Simulation summary

When La2PtGa (P21/m, #11) is calculated with MACE-MPA-0 (machine-learned potential), the frequency of the lowest Γ-point optical mode (negative values denote imaginary frequencies) is 41.35 1/cm.

When an yttrium dopant on a lanthanum site (next to 1 Sn and 5 Te) in La5SnTe4 (I4/m, #87) (1 of 15 replaced) is calculated with r2SCAN, the a is 10.29 Å, the c-axis length is 6.493 Å, the average of the 6 shortest interatomic distances from the doping site is 3.160 Å and the change in cell volume per atom is -0.979 %.

When LaNi2In(11-20) surface (R-3m, #166) (11.1 Å slab) is calculated with SCAN+rVV10, the electron work function is 3.68 eV.

We ran PET-MAD-S 1.6 (machine-learned potential) on CaMg4Au2(001) surface (P42/mnm, #136) (4.4 Å slab) and found that its surface formation energy is 0.91 J/m².

When YbPd2 (Fd-3m, #227) is calculated with PBEsol (remark: doubtful: two programs disagree under PBEsol), the E_form is -0.71 eV per atom.

We ran LDA on Sc2Ni2Se7 (Fd-3m, #227) (remark: doubtful: it includes the strain energy of another functional's geometry) and found that its E_form is -0.84 eV per atom.

We ran BEEF-vdW on a cobalt dopant on a copper site (6-fold site) in CaCu4P2 (R-3m, #166) (1 of 16 replaced) and found that its N(E) within ~0.4 eV of E_F is 0.294 states/eV per atom.

When a neutral zirconium vacancy defect (6-fold site) in Zr3Pd4Ge2Si2 (C2/m, #12) (33-atom simulation cell, with respect to the elemental phases) is calculated with r²SCAN+D3(BJ)-ATM, the formation energy E_f is 3.20 eV.

We ran PBEsol on Rb2MoWBr12 (R-3m, #166) (remark: doubtful: the cells may be in different spin or electronic states, so their differences needn't come from the stated change) and found that its ΔE_mix vs. R-3m RbWBr6 and R-3m RbMoBr6 is -10.23 meV atom⁻¹.

We ran PBEsol on CrV2MoN4(11-20) surface (P3m1, #156) (5.5 Å slab) and found that its N(E) within ~0.2 eV of E_F is 0.702 states/eV per atom, its spin polarisation near the Fermi level is 0.05 % and its largest on-site spin moment is 1.141 μB.

We ran HISS on In2Ga4Te5Se (Cm, #8) and found that its calculated VBM–CBM gap is 1.79 eV.

We ran PBEsol on ScZrN (P3m1, #156) and found that its N(E) within ~0.4 eV of E_F is 0.765 states/eV per atom.

When the neutral carbon interstitial in Sc2ZrGa9 (P4/mmm, #123) (48 atoms per supercell) is calculated with PBEsol, the N(E) within ~0.4 eV of E_F is 0.351 states/eV per atom.

When Sc5GeS4(110) surface (I4/m, #87) (11.7 Å slab) is calculated with WC (remark: doubtful: it includes the strain energy of another functional's geometry), the surface formation energy is 0.98 J/m².

We ran AM05 on the (11-20) surface of CaAuP (P63/mmc) (4.2 Å film) and found that its EA is 2.70 eV.

We ran r2SCAN on a selenium dopant on a gallium site (site 2 of 2) in monoclinic digallium trisulfide (Cc, #9) (8.33% Se substitution) and found that its total spin magnetic moment of the cell is 0.998 μB and its largest on-site spin moment is 0.296 μB.